{"formula": "MgS6Sn5", "sg": "No. 12", "xc": "MACE-MPA-0 (machine-learned potential)", "formation energy [eV/atom]": -0.5}
{"formula": "BaBiNaTe3", "sg": "No. 11", "xc": "r²SCAN", "formation energy [eV/atom]": -1.0}
{"formula": "Cr6GaP", "sg": "No. 200", "xc": "SevenNet-l3i5 (machine-learned potential)", "formation energy [eV/atom]": -0.3}
{"formula": "AlRuTi", "sg": "No. 51", "xc": "HSE", "formation energy [eV/atom]": -0.6}
{"formula": "Cu2In2STe3", "sg": "No. 5", "xc": "GGA-PBEsol", "formation energy [eV/atom]": -0.3}
{"formula": "AgCu2Pt", "sg": "No. 10", "xc": "HSE", "remark": "doubtful: it includes the strain energy of another functional's geometry", "formation energy [eV/atom]": 0.0}
{"formula": "Fe2Te3Tl", "sg": "No. 63", "xc": "MACE-MPA-0 (machine-learned potential)", "formation energy [eV/atom]": -0.1}
{"formula": "Ga6AlPSb6", "sg": "Imm2", "xc": "r²SCAN", "formation energy [eV/atom]": -0.3}
{"formula": "Pb3Pd2", "sg": "No. 194", "xc": "PET-OMAD-S (machine-learned potential)", "formation energy [eV/atom]": -0.2}
{"formula": "Au2In4Sb", "sg": "No. 107", "xc": "PET-OMAD-S (machine-learned potential)", "formation energy [eV/atom]": 0.0}
{"formula": "AsFeHf", "sg": "No. 189", "xc": "GGA-PBEsol", "remark": "not the ground state", "formation energy [eV/atom]": -0.7}
{"formula": "Ga2Ir2Pb", "sg": "No. 194", "xc": "MACE-MPA-0 (machine-learned potential)", "formation energy [eV/atom]": -0.1}
{"formula": "CrCsSe2", "sg": "No. 166", "xc": "r²SCAN", "formation energy [eV/atom]": -1.1}
{"formula": "Ge2Te5", "sg": "C2/m", "xc": "r²SCAN", "formation energy [eV/atom]": 0.0}
{"formula": "IrNi3Ge2Si2", "sg": "Pm", "xc": "GGA-PBEsol", "formation energy [eV/atom]": -0.5}
{"formula": "InO4Ta", "sg": "No. 36", "xc": "BEEF-vdW", "remark": "doubtful: it includes the strain energy of another functional's geometry", "formation energy [eV/atom]": -2.3}
{"formula": "Co2Cu4Pt", "sg": "No. 44", "xc": "BEEF-vdW", "remark": "doubtful: it includes the strain energy of another functional's geometry", "formation energy [eV/atom]": 0.1}
{"formula": "BiCu3Te4", "sg": "No. 12", "xc": "HSE", "remark": "doubtful: it includes the strain energy of another functional's geometry", "formation energy [eV/atom]": -0.1}
{"formula": "BaCaCdP2", "sg": "Cmc21", "xc": "SG4", "formation energy [eV/atom]": -0.9}
{"formula": "MnNiSeS3", "sg": "Cm", "xc": "r²SCAN+rVV10", "remark": "doubtful: it includes the strain energy of another functional's geometry", "formation energy [eV/atom]": -0.6}
{"formula": "MoPtS6Sn", "sg": "No. 156", "xc": "r²SCAN", "remark": "doubtful: it includes the strain energy of another functional's geometry", "formation energy [eV/atom]": -0.5}
{"formula": "ordered InP0.8As0.2", "sg": "No. 166", "xc": "r²SCAN+SOC", "remark": "doubtful: it includes the strain energy of another functional's geometry", "formation energy [eV/atom]": -0.1}
{"formula": "Mg2SnTe4", "sg": "No. 121", "xc": "PET-MAD-S 1.6+D3(BJ) (machine-learned potential)", "formation energy [eV/atom]": -0.7}
{"formula": "Ga3In8", "sg": "No. 12", "xc": "r²SCAN", "remark": "doubtful: the k-mesh, or the interpolation on it, may be too coarse", "formation energy [eV/atom]": 0.1}
{"formula": "Ag2CuIn4", "sg": "No. 12", "xc": "r²SCAN", "formation energy [eV/atom]": 0.0}
{"formula": "FePt5", "sg": "No. 65", "xc": "PET-OMat-S (machine-learned potential)", "formation energy [eV/atom]": -0.2}
{"formula": "AuO6SbSr2", "sg": "No. 12", "xc": "r²SCAN", "formation energy [eV/atom]": -2.0}
{"formula": "Au4Sc3", "sg": "No. 139", "xc": "HSE", "formation energy [eV/atom]": -0.8}
{"formula": "Ni3Ga2Se2", "sg": "R-3m", "xc": "r²SCAN", "formation energy [eV/atom]": -0.3}
{"formula": "C2H8CdI2N4Te2", "sg": "P21/c", "xc": "r²SCAN+rVV10", "remark": "doubtful: it includes the strain energy of another functional's geometry", "formation energy [eV/atom]": -0.3}
{"formula": "Al4AsSb3", "sg": "I-42m", "xc": "optB88-vdW", "formation energy [eV/atom]": -0.3}
{"formula": "Br3KYb", "sg": "No. 221", "xc": "MACE-MPA-0 (machine-learned potential)", "formation energy [eV/atom]": -2.1}